Computed values

Calculations on the reaction [C2H3O2]* + MoOF4 → F* + [C2H3O2]MoOF3* at a full inhibitor layer of acetic acid (bound by AcOH + OH* → C2H3O2* + H2O; 5.4 per nm²), less one molecule per cell, on a-Al2O3 with a surface OH coverage of 7.2 per nm² (at a gas pressure of 10 Pa, in a 1.11 nm² simulation cell) with transition-state theory on optB88-vdW//r²SCAN+rVV10 (remark: not checked against measurements; an unconfirmed saddle; one patch of a glass that a learned potential made; the reference layer relaxed to a lower form; the slab has a lower form; with estimated vibrations) yield a log10 of the forward rate constant from the adsorbed state (s⁻¹) at 400 °C of 7.4.
Calculations on the reaction [CHO2]* + HfCl4 → Cl* + [CHO2]HfCl3 at a full inhibitor layer of HCOOH (bound by HCOOH + OH* → CHO2* + H2O; 4.1 per nm²), less one molecule per cell, on a-SiO2 with a surface OH coverage of 4.1 per nm² (at a gas pressure of 10 Pa, in a 1.45 nm² simulation cell) with transition-state theory on ωB97M-V//r²SCAN+rVV10 (remark: not checked against measurements; an unconfirmed saddle; one patch of a glass that a learned potential made; the slab has a lower form; with estimated vibrations) yield a log10 of the forward rate constant from the adsorbed state (s⁻¹) at 250 °C of 5.3.
With transition-state theory on rev-vdW-DF2//r²SCAN+rVV10, we obtain for the reaction Ru(tmm)(CO)3 → Ru(tmm)(CO)2* + CO (Ru(tmm)(CO)3 = tricarbonyl(trimethylenemethane)ruthenium) at a full inhibitor layer of aniline (bound by aniline + OH* → C6H6N* + H2O; 2.3 per nm²) on hydroxylated m-ZrO2(-111), bridging OH coverage 4.5 nm⁻² (at a gas pressure of 10 Pa, in a 1.33 nm² simulation cell) (remark: not checked against measurements; with estimated vibrations) a log10 of the forward rate constant from the adsorbed state (s⁻¹) at 250 °C of -8.3.
Calculations on the reaction Mo(NtBu)2(NMe2)2 → Mo(NtBu)(NMe2)2* + NtBu* (Mo(NtBu)2(NMe2)2 = bis(tert-butylimido)bis(dimethylamido)molybdenum) at a full inhibitor layer of ethanol (bound by EtOH → C2H5O* + ½ H2; 5.9 per nm²), less one molecule per cell, on clean Mo(110) (at a gas pressure of 10 Pa, in a 1.54 nm² simulation cell) with transition-state theory on rev-vdW-DF2//r²SCAN+rVV10 (remark: not checked against measurements; a higher saddle may lie on the way; a lower path may exist; from a constrained structure, not a true saddle; the reference layer relaxed to a lower form; with estimated vibrations) yield a log10 of the forward rate constant from the adsorbed state (s⁻¹) at 250 °C of -31.9.
With transition-state theory on rev-vdW-DF2//r²SCAN+rVV10, we obtain for the reaction [C2H5O]* + Hf(NMe2)4 → NMe2* + [C2H5O]Hf(NMe2)3 (Hf(NMe2)4 = tetrakis(dimethylamido)hafnium) at a full inhibitor layer of ethanol (bound by EtOH → C2H5O* + ½ H2; 5.7 per nm²) on clean Ru(0001) (at a gas pressure of 10 Pa, in a 1.57 nm² simulation cell) (remark: not checked against measurements; from a constrained structure, not a true saddle; the top may be a constrained point on the way into the layer; with estimated vibrations) a log10 of the forward rate constant from the adsorbed state (s⁻¹) at 250 °C of -8.6.
Calculations on the reaction [C6H6N]* + Hf(OtBu)4 → OtBu* + [C6H6N]Hf(OtBu)3 (Hf(OtBu)4 = tetrakis(tert-butoxo)hafnium) at a full inhibitor layer of aniline (bound by aniline + OH* → C6H6N* + H2O; 4.2 per nm²), less one molecule per cell, on a-HfO2 with a surface OH coverage of 6.7 per nm² (at a gas pressure of 10 Pa, in a 1.19 nm² simulation cell) with transition-state theory on HSE06-D3(BJ)//r²SCAN+rVV10 (remark: not checked against measurements; an unconfirmed saddle; crowded by its periodic images; one patch of a glass that a learned potential made; with estimated vibrations) yield a log10 of the forward rate constant from the adsorbed state (s⁻¹) at 250 °C of -9.4.
Calculations on the reaction Mo(cht)(CO)3 → C10H7MoO3* + H* (by C-H scission; Mo(cht)(CO)3 = tricarbonyl(cycloheptatriene)molybdenum) at a full inhibitor layer of acetic acid (bound by AcOH → C2H3O2* + ½ H2; 7.4 per nm²), less one molecule per cell, on clean W(110) (at a gas pressure of 10 Pa, in a 1.48 nm² simulation cell) with transition-state theory on rev-vdW-DF2//r²SCAN+rVV10 (remark: not checked against measurements; a lower path may exist; with estimated vibrations) yield a log10 of the forward rate constant from the adsorbed state (s⁻¹) at 250 °C of -19.3.
With transition-state theory on optB88-vdW//r²SCAN+rVV10, we obtain for the reaction O-H* + Ru(EtCp)(NC4H4) → O-Ru(NC4H4)* + EtCpH (Ru(EtCp)(NC4H4) = (ethylcyclopentadienyl)(pyrrolyl)ruthenium) on amorphous Ta2O5 with 4.7 OH per nm² (1.27 nm² cell, gas at 10 Pa) (remark: r2SCAN+rVV10 missed its lab check on sticking probabilities; one patch of a glass that a learned potential made; the slab has a lower form; with estimated vibrations) a log10 of the forward rate constant from the adsorbed state (s⁻¹) at 250 °C of -7.6.
Calculations on the reaction O-[C3H9Si]* + MoO2Cl2 → O-MoOCl2(O[C3H9Si])* at a full inhibitor layer of (dimethylamino)trimethylsilane (bound by SiMe3(NMe2) + H* → SiC3H9* + C2H7N; 2.0 per nm²) on beta-Si3N4 (0001) with 6.0 OH and 6.0 NH groups per nm² (at a gas pressure of 10 Pa, in a 1.50 nm² simulation cell) with transition-state theory on optB88-vdW//r²SCAN+rVV10 (remark: not checked against measurements; the slab has a lower form; with estimated vibrations) yield a log10 of the forward rate constant from the adsorbed state (s⁻¹) at 400 °C of -4.6.
Calculations on the reaction [C6H6N]* + Ru(tmm)(CO)3 → [C6H6N]Ru(tmm)(CO)2* + CO (Ru(tmm)(CO)3 = tricarbonyl(trimethylenemethane)ruthenium) at a full inhibitor layer of aniline (bound by aniline → C6H6N* + H*; 4.5 per nm²) on clean C54-TiSi2(001) (at a gas pressure of 10 Pa, in a 1.57 nm² simulation cell) with transition-state theory on rev-vdW-DF2//r²SCAN+rVV10 (remark: not checked against measurements; from a constrained structure, not a true saddle; the slab has a lower form; with estimated vibrations) yield a log10 of the forward rate constant from the adsorbed state (s⁻¹) at 250 °C of -51.0.
Calculations on the reaction HfCp(NMe2)3 → Hf(NMe2)3* + C5H5* (HfCp(NMe2)3 = (cyclopentadienyl)tris(dimethylamido)hafnium) on clean Co(0001) (at a gas pressure of 10 Pa, in a 0.84 nm² simulation cell) with transition-state theory on rev-vdW-DF2//r²SCAN+rVV10 (remark: this method missed its lab check on sticking probabilities; crowded by its periodic images; from a constrained structure, not a true saddle; with estimated vibrations) yield a log10 of the forward rate constant from the adsorbed state (s⁻¹) at 250 °C of 12.3.
With transition-state theory on rev-vdW-DF2//r²SCAN+rVV10, we obtain for the reaction Et2S → C4H9S* + H* (by C-H scission, on the surface's metal atoms; Et2S = diethyl sulfide) on clean TiN (100) facet (at a gas pressure of 10 Pa, in a 1.16 nm² simulation cell) (remark: this method missed its lab check on sticking probabilities; with estimated vibrations) a log10 of the forward rate constant from the adsorbed state (s⁻¹) at 250 °C of -0.5.
With transition-state theory on rev-vdW-DF2//r²SCAN+rVV10, we obtain for the reaction [C2H5S]* + HfCp(NMe2)3 → NMe2* + [C2H5S]Hf(C5H5)(NMe2)2 (HfCp(NMe2)3 = (cyclopentadienyl)tris(dimethylamido)hafnium) at a full inhibitor layer of ethanethiol (bound by EtSH → C2H5S* + ½ H2; 6.1 per nm²), less one molecule per cell, on bare Cu(111) (1.48 nm² cell, gas at 10 Pa) (remark: not checked against measurements; from a constrained structure, not a true saddle; with estimated vibrations) a log10 of the forward rate constant from the adsorbed state (s⁻¹) at 250 °C of -13.1.